compound	case	method	remark	Arrhenius parameter E$_a$ of molecular desorption at 250 °C [eV]	decadic logarithm of the molecular desorption rate constant in s⁻¹ at 150 °C	decadic logarithm of the molecular desorption rate constant in s⁻¹ at 250 °C	decadic logarithm of the molecular desorption rate constant in s⁻¹ at 350 °C
methylated a-SiO$_2$ (SiOCH model) with 2.8 Si-CH$_3$ and 1.4 OH per nm²	RuO4 adsorbed on a full inhibitor layer of 1,3-dimethylimidazol-2-ylidene (bound by IMe + H* → C5H9N2*; 0.7 per nm²), 1.45 nm² cell	transition-state theory on optB88-vdW//r²SCAN+rVV10	not checked against measurements; one patch of a glass that a learned potential made; the slab may have a lower form; with estimated vibrations	0.41	10.5	11.4	12.0